According to PBEsol, AuGe$_{2}$NiY [I$\bar{4}$m2] (in the unit cell of YCuNiGe$_{2}$) has a density of states within about 0.2 eV of the Fermi energy of 0.372 states/eV per atom, an unscreened plasma energy averaged over polarisation directions of 5.221 eV, an ab-plane unscreened plasma frequency of 4.626 eV, a c-axis Drude plasma frequency of 6.244 eV, a ⟨ρλ⟩ (orientational average) of 12.46 10⁻¹⁶ Ω m² and an in-plane ρλ product of 15.30 10⁻¹⁶ Ω m².

According to LDA, Cu2GaBSe4 [I-4] has an enthalpy of formation of -0.3 eV per atom.

At the rev-vdW-DF2 level, AlBaGaSe$_{4}$ [P4/nbm] (-1.5% (001) biaxial strain) shows a computed electronic band gap of 1.6 eV.

At the PBEsol+SOC level, SrScZn4 [Pmmm] shows a density of states within about 0.2 eV of the Fermi energy of 0.592 states/eV per atom.

According to r2SCAN, PtZr$_{3}$ [Pm$\bar{3}$n] (in the unit cell of Ti$_{3}$Pt) (remark: doubtful: the average over energy may be far from the value at the Fermi level itself, and can even change the other way) has a density of states within about 0.2 eV of the Fermi energy of 0.920 states/eV per atom.

According to r2SCAN, CuK$_{2}$RbSe$_{2}$ [I4/mmm] (remark: doubtful) has a hole effective mass (harmonic mean over directions) of 6.371 m₀.

According to HSE06+D3(BJ), VOCl [Pmmn] has a net magnetization of 0.7 μB/atom.

At the SevenNet-0 (machine-learned potential) level, InMg$_{9}$Sn$_{2}$ [P4/mmm] shows a polycrystalline shear modulus in the Voigt-Reuss-Hill approximation of 6.96 GPa, a VRH Young's modulus of 19.69 GPa, a C$_{11}$ of 52.71 GPa, a C$_{12}$ of 31.82 GPa, a C$_{13}$ of 31.83 GPa and a C$_{33}$ of 52.85 GPa.

At the r2SCAN level, MoSi$_{2}$Zr$_{3}$ [Cmmm] (remark: without LO-TO splitting) shows a maximum zone-center phonon frequency (no LO-TO splitting) of 340 cm^-1.

At the PET-MAD-S 1.6 (machine-learned potential) level, AgInZr$_{2}$ [Pmm2] shows an enthalpy of formation of -0.2 eV per atom.

At the PET-OMat-S (machine-learned potential) level, Cu$_{4}$FeS$_{4}$ [I$\bar{4}$2m] shows a polycrystalline shear modulus in the Voigt-Reuss-Hill approximation of 26.38 GPa, a VRH Young's modulus of 70.85 GPa, a C$_{11}$ of 103.4 GPa, a C$_{12}$ of 57.64 GPa, a C$_{13}$ of 62.97 GPa and a C$_{33}$ of 102.3 GPa.

According to PBEsol, Pd$_{5}$RuSi$_{4}$Ta$_{2}$ [I4/mmm] has an enthalpy of formation of -0.4 eV per atom.

According to PET-OMAD-S (machine-learned potential), AsBaHgNa [F$\bar{4}$3m] has a polycrystalline shear modulus in the Voigt-Reuss-Hill approximation of 9.30 GPa, a VRH Young's modulus of 25.44 GPa, a C$_{11}$ of 55.01 GPa, a C$_{12}$ of 20.36 GPa, a C$_{44}$ of 5.97 GPa and a Poisson's ratio ν$_{H}$ in the Hill approximation of 0.367.

At the PET-OMat-S (machine-learned potential) level, CdSe$_{4}$Sn$_{3}$ [P4/mmm] ([100]–[001] shear strain: +1.5%) (remark: without LO-TO splitting) shows a maximum zone-center phonon frequency (no LO-TO splitting) of 140 cm^-1.

According to r2SCAN, PtRh [P4/nmm] has a theoretical density of 17.04 g/cc, an average nearest-neighbor distance ⟨d$_{NN}$⟩ of 2.685 Å, a unit cell dimension a of 2.730 Å, a lattice parameter c of 7.790 Å and an avg. NN distance at the Rh site (12 neighbors) of 2.707 Å.

At the PBEsol level, NaSr2CsCl6 [R3] shows an enthalpy of formation of -2.3 eV per atom.